filled skutterudite LaFe$_{4}$Sb$_{12}$, $\mathrm{Ru_{Fe}}$ center, 12.5% Ru-doped
functional: DFT-PBEsol
remark: doubtful
density of states within about 0.4 eV of the Fermi level: 0.353 states/eV per atom
spin polarisation near the Fermi level: -31.76 %

NbWSSe3 in P3m1, neutral Nb-on-W antisite, 24-atom cell
functional: vdW-DF2
remark: doubtful
density of states within about 0.4 eV of the Fermi level: 0.546 states/eV per atom

Pt2SSe3 in P-3m1
functional: DFT (r2SCAN)
density of states within about 0.4 eV of the Fermi level: 0.200 states/eV per atom

ZrHfN$_{2}$ in P4/mmm
functional: DFT-PBEsol
density of states within about 0.4 eV of the Fermi level: 0.308 states/eV per atom

NbWSe$_{4}$ in P$\bar{6}$m2, $\mathrm{Bi_{Se}}$ center (next to 3 Nb), 6.25% Bi-doped
functional: vdW-DF-cx
density of states within about 0.4 eV of the Fermi level: 0.350 states/eV per atom

VW2N3 in Amm2
functional: r²SCAN+SOC
density of states within about 0.4 eV of the Fermi level: 0.477 states/eV per atom

NaTh3 in Pm-3m
functional: DFT-PBEsol
density of states within about 0.4 eV of the Fermi level: 1.455 states/eV per atom

Ta$_{8}$N$_{5}$ in P4/mmm, $\mathrm{Sb_{Ta}}$ center (site 4 of 4), 12.5% Sb-doped
functional: r²SCAN+rVV10
density of states within about 0.4 eV of the Fermi level: 0.441 states/eV per atom

L12 NaPb$_{3}$
functional: DFT (LDA)
density of states within about 0.4 eV of the Fermi level: 0.417 states/eV per atom

HfIr$_{3}$Co$_{3}$As$_{4}$ in Amm2
functional: DFT-PBE
density of states within about 0.4 eV of the Fermi level: 0.626 states/eV per atom

Ta$_{5}$NbC$_{6}$ in P2/m
functional: TPSS
density of states within about 0.4 eV of the Fermi level: 0.312 states/eV per atom

CuO, 2D sheet
functional: PBE+D3
density of states within about 0.4 eV of the Fermi level: 0.455 states/eV per atom

MoVS4 in P-6m2, neutral Mo-on-V antisite, 24-atom cell
functional: PBE+D3(BJ)
density of states within about 0.4 eV of the Fermi level: 0.320 states/eV per atom
spin polarisation near the Fermi level: -7.43 %
net spin moment of the cell: 0.805 μB
largest spin moment on one atom: 0.242 μB

SrCu$_{2}$As$_{2}$ in I4/mmm, $\mathrm{Au_{Cu}}$ center, substituted fraction x = 1/10
functional: DFT-PBEsol
density of states within about 0.4 eV of the Fermi level: 0.351 states/eV per atom

GeC in Imm2
functional: GFN1-xTB (tight binding)
density of states within about 0.4 eV of the Fermi level: 0.259 states/eV per atom

FePtNi$_{4}$ in P3m1
functional: WC
density of states within about 0.4 eV of the Fermi level: 1.269 states/eV per atom
spin polarisation near the Fermi level: -61.95 %
largest spin moment on one atom: 2.576 μB